First-principles data

We ran HSE06 on BeP2 [P21/c, No. 14] and found that its min. Be–1NN distance is 2.121 Å and its d_max from Be to its first coordination shell is 2.225 Å.